First-principles data

## loss of one H atom from adsorbed CH3C(N)NH to the Co(0001) surface, leaving CH3C(N)N* and H*
optB88-vdW//rev-vdW-DF2 results
remark: not checked against measurements
ΔE_rxn (species adsorbed separately): 0.07 eV

## 4H-SiC(000-1) with bilayer-height steps and H termination away from the reaction site, reaction CH3* + H* → CH4(g) (recombinative desorption) at an atom of a step's edge and the lower terrace's nearest (Si-CH3 and C-H), 2.62 nm² cell
HSE06-D3(BJ)//r²SCAN+rVV10 with a ωB97M-V cluster correction results
remark: not checked against measurements; a state with two lone dangling bonds may have a lower, spin-polarized form
reaction energy ΔE before by-product desorption, products adsorbed: 3.25 eV

## splitting of CH2C(C)O* into co-products CH2* and CCO* on the (10-11) face of ruthenium
rev-vdW-DF2 results
remark: not checked against measurements
ΔE_rxn (species adsorbed separately): -0.26 eV

## reaction Ta(N(CH3)2)2(NH)* → Ta(N(CH3)2)2N* + H* on N-terminated ε-TaN(10-11)
r²SCAN+rVV10//rev-vdW-DF2 results
remark: this method puts whole depositions too far uphill
ΔE_rxn (species adsorbed separately): -0.86 eV

## loss of one H atom from adsorbed CH2NH to the W(110) surface, leaving CH2N* and H*
r²SCAN+rVV10//rev-vdW-DF2 results
remark: not checked against measurements
ΔE_rxn (species adsorbed separately): -0.65 eV

## splitting of CHCHCHCC* into co-products CHCHCC* and CH* on the (111) face of copper
r²SCAN+rVV10//rev-vdW-DF2 results
remark: not checked against measurements
ΔE_rxn (species adsorbed separately): 1.16 eV

## conversion of hexafluoroacetylacetonate and CH3CH2OH to hexafluoroacetylacetone (enol) and CH3CH2O on iridium (111) (all species adsorbed), Hhfac: hexafluoroacetylacetone (enol), hfac: hexafluoroacetylacetonate
optB88-vdW//rev-vdW-DF2 results
remark: not checked against measurements
ΔE_rxn (species adsorbed separately): 0.09 eV

## CH3NH2* dissociation to CH3NH* + H* on the CoSi2(110) surface exposing both Co and Si
optB88-vdW//rev-vdW-DF2 results
remark: not checked against measurements
ΔE_rxn (species adsorbed separately): -0.33 eV

## organosilicate glass (SiCOH) with two methyl groups to three Si (modelled as Si27C18O45H54), reaction Si-O + NH3 → Si-NH2 + H-O of one molecule with one Si-O bond, lowest found in a search over such bonds
r²SCAN+rVV10 results
remark: this method missed its lab check on reaction energies; the glass is a bond-switching model
E(product) − E(empty glass) − E(free molecule): 0.05 eV

## amorphous SiO2 surface bearing 4.1 OH groups per nm², reaction [C5H9O2]* + Mo(CO)6 → [C5H9O2]Mo(CO)5* + CO at a full inhibitor layer of pivalic acid (bound by tBuCOOH + OH* → C5H9O2* + H2O; 2.8 per nm²), less one molecule per cell,, 1.45 nm² cell
ωB97M-V//r²SCAN+rVV10 results
remark: not checked against measurements; one patch of a glass that a learned potential made; the separated products may be too high; the slab has a lower form
energy of the separated products relative to the separated reactants: 0.24 eV

## splitting of Mo(PF2)(PF3)3* into co-products Mo(PF2)(PF3)2* and PF3* on the (110) face of molybdenum
RPBE//rev-vdW-DF2 results
remark: this method puts whole depositions too far uphill
ΔE_rxn (species adsorbed separately): -0.33 eV

## β-ZrF4(100) with one added ZrF4 unit, ligand transfer F* + Al(CH3)3 → CH3* + AlF(CH3)2, which hands CH3 to the added Zr atom (originally bonded to 6 F), 1.54 nm² cell
rev-vdW-DF2//r²SCAN+rVV10 results
remark: not checked against measurements; the product has a lower form
net reaction energy including product desorption, relative to the separated reactants: 0.81 eV
product desorption energy: 2.15 eV